Crystal	Space group	System	Method	Remark	Result
H-covered Ge(001)-2×1	-	neutral N atom on Ge's site, 1.28 nm² cell	rev-vdW-DF2//r2SCAN+rVV10	r2SCAN+rVV10 missed its lab check; includes a rearrangement of the surface; may include the trapping of the dopant's carrier	segregation energy from layer 9 to layer 3 (between dimer rows), negative if favorable 0.46 eV; E_seg(9→4), inter-row site, negative = favourable 0.35 eV
zinc-blende GaP	-	copper replacing gallium, charge 0, spin 1, about C3v symmetry, nucleus: P with 4 Ga at 2.36 to 2.37 Å, 5.98 Å from the atom with the most spin, mean of 3 alike	r2SCAN on HSE06 geometries	sensitive to the k-mesh; the isotropic part lacks core polarization	³¹P isotropic hyperfine interaction a_iso 8.00 MHz; dipolar ³¹P hyperfine coupling T (A∥ = A_iso + 2T) 4.12 MHz
monoclinic HfO2	P21/c, monoclinic	complex formed by tin replacing hafnium and scandium replacing hafnium, charge 0, spin 1/2, about C1 symmetry, nucleus: Hf with 7 O at 2.03 to 2.21 Å, 2.14 Å from the atom with the most spin	DD-PBE0 on HSE06 geometries	the isotropic part lacks core polarization	¹⁷⁷Hf Fermi contact hyperfine interaction -18.3 MHz; dipolar ¹⁷⁷Hf hyperfine coupling constant T (A∥ = a_iso + 2T) -0.76 MHz
amorphous In-Ga oxide (In:Ga = 1:2)	-	O atom (bonded to 2 In and 2 Ga; 3.03 Å from the defect) at an O vacancy (charge +2; the missing O was bonded to 2 Ga; nearest metals Ga at 1.9 Å, Ga at 2.7 Å, Ga at 2.8 Å, In at 2.8 Å and Ga at 3.1 Å)	LAK on r2SCAN geometries	such values missed their lab check; a learned potential made the glass	¹⁷O quadrupole coupling C_Q (eQV_zz/h) -3.43 MHz
In-Zn-O in the amorphous phase (In:Zn at. ratio 2:1)	-	O atom (bonded to 1 In and 2 Zn; to 2 In and 2 Zn without the defect; 2.11 Å from the defect) at an O vacancy holding two H (charge 0; as two H on metals; the missing O was bonded to 1 In and 2 Zn; nearest metals Zn at 2.0 Å, In at 2.1 Å, Zn at 2.3 Å, In at 3.4 Å and In at 3.4 Å)	LAK on r2SCAN geometries	such values missed their lab check; a learned potential made the glass	¹⁷O quadrupole coupling C_Q (eQV_zz/h) 4.31 MHz
In2O3 with an amorphous structure	-	In atom (neighbours O at 2.01, 2.10, 2.12 and 2.65 Å; nearest metal In at 3.09 Å; 2.46 Å from the defect) with the most spin in its sphere at an O vacancy holding one H (charge 0; as H on metal; the missing O was bonded to 4 In; nearest metals In at 2.4 Å, In at 2.5 Å, In at 2.5 Å, In at 2.5 Å and In at 2.6 Å)	DFT (r2SCAN)	a learned potential made the glass; it may ionize in a larger cell; this form is never the stable one in HSE06	s-channel spin population in the atom's projector augmented-wave sphere 0.105 electrons; p-orbital spin population in the atom's PAW sphere 0.075 electrons; net spin of d character in the atom's projector augmented-wave sphere 0.005 electrons
pyridine adsorbed on InP(100)-(2×2), ending in P dimers with one H each	-	coverage 0.72 per nm², intact	ωB97M-V//r2SCAN+rVV10	not checked against measurements	binding energy to the surface (negative if bound) -0.77 eV
germanium vacancy near the interface of HfO2/SiO2 on Si0.75Ge0.25(001) coherently strained to Si	-	4.5 Å into the Si0.75Ge0.25 from interface 4, the lower (001) face of Si0.75Ge0.25 against SiO2, at a site bonded to 1 Ge + 3 Si, Fermi level at the VBM of Si0.75Ge0.25, against Ge	hybrid DFT (HSE06)	one site in one model; a nearby site is lower; a lower state of another sort isn't counted; not checked against measurements	ΔEf, charge state 0 3.75 eV
Ru(0001), with a quarter layer of O in hcp hollows (2×2)	-	band of the skeletal bend at N bonded to two C and two Ru (mixed with the antisymmetric Ru-N stretch of N bonded to two C and two Ru; the 2nd highest in wavenumber of 3 such; one mode per cell) at the reacting site after the step Ti(NMe2)4 → Ti(NMe2)3* + NMe2*, 1.0 nm² cell	rev-vdW-DF2	not checked against measurements; the product may have lower forms	absolute IR intensity A per cell (E-field perpendicular to the surface) 0.1 km/mol
a-HfO2/a-Al2O3 stack	-	O atom (bonded to 4 Hf at 2.13 to 2.30 Å; 3.4 Å from the defect's centre; 1.4 Å into the amorphous HfO2 from the interface) at interstitial H (charge +1; 1.9 Å into the amorphous HfO2 from the interface) in a stack	HSE06 ΔSCF	atoms' shifts narrowly missed their lab check; one small model of the interface; includes a wider rearrangement of the stack	O 1s BE shift vs. the same atom without the defect 0.39 eV
Rh(hfac)(CO)2* → Rh(CF3C(O)CC(CF3)O)(CO)2* + H* on Rh(111) + 15.9 Zn/nm²	-	1.57 nm² cell, hfac: hexafluoroacetylacetonate	rev-vdW-DF2	this method missed its lab check on clean surfaces' barriers; the barrier may be too high, as the path starts above the reactants' lowest state	activation energy from the adsorbed reactant 2.62 eV; apparent activation barrier, referenced to the gas-phase reactant 1.68 eV; transition-state destabilisation relative to the clean surface, both energies referenced to the gas (positive = less stable) 3.69 eV
a-InGaZnO4 (6.9 OH/nm²)	-	those unreacted O-H bonds that were held in place (4 per cell) around the step O-H* + O-SiH3* → (O)2SiH2* + H2 (earlier: SiH3(NiPr2) binds at O-H and loses NiPr2 as HNiPr2), 1.2 nm² cell	finite-field PBEsol	not checked against measurements; one small patch, and a learned potential made the glass; the product may have lower forms; each bond is taken as a local mode	total IR intensity of their stretching modes after the reaction step (electric field normal to the surface) 60 km/mol
reaction Ir(C2H4)2(Cp)* → Ir(cyclo[CCHCHCHCH])(C2H4)2* + H* on Si-terminated IrSi(011) (axes b < a < c)	-	-	harmonic transition-state theory on optB88-vdW//rev-vdW-DF2	the same calculation in rev-vdW-DF2 missed its lab check on barriers; an adsorbate's ring lies on the surface, and has nearly left its metal; the barrier may be far too high, as the path may not begin at the reactant's lowest pose	log10(k_rev/s⁻¹) at 300 °C, per site at unit coverages -4.0
bare W(100) surface	-	one impact of a neutral 25 eV He atom, incident along the normal, on a line that passes 1.16 Å from W at the top and 1.63 Å from W at the top, slab at 0 K, at the moment of the greatest force on the projectile	r2SCAN molecular dynamics	one trajectory, not a mean	instantaneous force on the projectile 82.2 eV/Å; distance between the projectile and the nearest W atom 1.04 Å; vertical distance of the projectile below the host's top atom (negative above it) 4.32 Å; kinetic energy of the projectile 0.74 eV
reaction SiH3CH3* → CH3* + SiH3* on Ru/Si-terminated CsCl-type RuSi(110) precovered with 2.1 tmm per nm²	-	0.97 nm² cell, tmm: trimethylenemethane	RPBE//rev-vdW-DF2	the surface itself rearranges	activation energy of the reverse reaction from the separately adsorbed products 1.83 eV; apparent activation barrier, referenced to the gas-phase reactant 1.67 eV; transition-state destabilisation relative to the clean surface, both energies referenced to the gas (positive = less stable) 1.07 eV
adsorbate-free θ-phase TaN(0001) with Ta as the top layer	-	ordered monolayer of the amine C12H27N (R-NH2 → RNH2*, R = dodecyl), 5.38 molecules per nm², 2 per cell	BEEF-vdW on rev-vdW-DF2 geometries	not checked against measurements	bare-substrate work function 5.25 eV
PF2* on Al-terminated Ni2Al3(10-11)	-	-	rev-vdW-DF2	this method missed its lab check; some starts fell apart, so it may be short-lived	formation energy E_f with respect to gaseous HF, PH3 and H2 -1.89 eV
Pt(111) with adsorbed HCOOH	-	-	detailed balance with unit sticking on rev-vdW-DF2	this method missed its lab check on binding energies	log10(kd/s⁻¹) for desorption at 200 °C 10.2; log10(kd/s⁻¹) for desorption at 300 °C 11.2; log10(kd/s⁻¹) for desorption at 400 °C 11.9
hydroxylated α-cristobalite SiO2(101) (single silanols, 4.9 OH/nm²)	-	reaction O-SiH2(NHtBu)* + iPrOH → O-SiH2(OiPr)* + tBuNH2 (co-reactant's ligand exchange; following O-H* + SiH2(NHtBu)2 → O-SiH2(NHtBu)* + tBuNH2; the grafted Si is bonded to one O of the surface), 1.63 nm² cell	r2SCAN+rVV10	so low a frequency is only rough	lower limit for the imaginary reaction-coordinate frequency of the activated complex 121 cm⁻¹
amorphous Ga-Zn oxide (Ga:Zn = 2:1)	-	Ga atom (neighbours O at 1.86, 1.97, 2.04 and 2.09 Å; H at 1.60 Å; nearest metal Zn at 2.91 Å; 1.6 Å from the defect) at an O vacancy holding two H (charge 0; as two H on metals; the missing O was bonded to 2 Ga and 2 Zn; nearest metals Zn at 1.7 Å, Ga at 2.0 Å, Ga at 2.2 Å, Zn at 2.4 Å and Zn at 3.5 Å)	HSE06 ΔSCF on r2SCAN geometries	not checked against measurements; a learned potential made the glass	Ga 2p binding energy relative to the average for gallium in the defect-free film -0.10 eV
a-Si2N2O with coverages of 1.7 nm⁻² for NH2, 3.4 nm⁻² for OH and 3.4 nm⁻² for NH	-	etch step (*N)(*O)2Si(NH2) + HF(g) + H2O(g) → (*O)2SiF(NH2) + *NH + H2O(g) (HF breaking the Si-N back bond, with H2O as the proton's relay), at the Si that starts bonded to O at 1.63, O at 1.64, N at 1.71 and N at 1.72 Å, whose 1.72 Å bond breaks, 1.18 nm² cell	HSE06-D3(BJ)//r2SCAN+rVV10	its edge-sharing tetrahedra may be unusually reactive; one patch of a glass that a learned potential made; one site of one small amorphous model; the surface is metastable, as it has a lower form	theoretical band gap Eg of the thin slab after reaction (surface states included, any gas-phase product removed) 5.21 eV; slab HOMO energy vs. vacuum after reaction, with any gas-phase product removed -6.21 eV; E_LUMO of the reacted slab (E_vac = 0, any gas product removed) -1.00 eV
RuO2	P42/mnm, tetragonal	He trapped at a vacancy of O, He next to 3 Ru and 1 O	r2SCAN+rVV10 on rescaled r2SCAN geometries	not checked against measurements; run without spin, though r2SCAN would give the crystal moments; it has a very soft mode at the vacancy, so its vibrations are rough	vacancy trap binding energy for the helium interstitial (attraction positive, r2SCAN ZPVE included) 1.47 eV
Nb substituting for Al at the Σ5 (310)[001] symmetric tilt grain boundary in CsCl-type RhAl	-	one solute atom per 0.84 nm²	RPBE	not checked against measurements	Rice-Wang change in work of separation per solute atom, solute left in its as-cleaved position (negative if embrittling) 0.40 eV
In-Zn-O in the amorphous phase (In:Zn at. ratio 1:2)	-	O atom (neighbours Zn at 1.86 Å (which has 4 O), Zn at 1.90 Å (4 O), Zn at 1.90 Å (4 O)), defect-free, quenched sample 6, 1 eV broadening, energy scale calibrated to ZnO's measured peak	r2SCAN with half a core hole	such values missed their lab check; a learned potential made the glass	photon energy at which the O K-edge absorption cross section first reaches 0.25 Mb 531.57 eV; center of mass of the O K-edge XAS spectrum between 528 and 548 eV 538.66 eV; photon energy of the 1st of 3 absorption maxima at the oxygen K edge 534.9 eV; E_peak (O K-edge XAS, 2nd of 3 peaks) 536.8 eV; O K-edge XANES peak position (peak 3 of 3) 539.4 eV